Task: estimate the RPBE + harmonic transition-state theory on rescaled r2SCAN geometries and vibrations result for one boron atom introduced into the amorphous Ti₃₅Al₁₅N₅₀ structure (averaged over structural models, excluding tunneling) (remark: not checked against measurements; the glass itself settled at a site, which makes this unsure; the glass itself settled at a saddle, which makes this unsure; a most stable site has a host atom moved to another place, and a lower one may have been missed; a site's energy may be too low, if the glass itself settled; a cell of the glass isn't fully settled; the settled glass's own saddles weren't calculated, which makes the barrier unsure; for H in metallic glasses such barriers are mostly above the measured ones; a learned potential made the glass; may be off by several orders of magnitude).
Answer: log10 of the diffusivity in m²/s (25 °C) -54.4, log10 of the diffusivity in m²/s (100 °C) -44.8 and log10 of the diffusivity in m²/s (400 °C) -27.8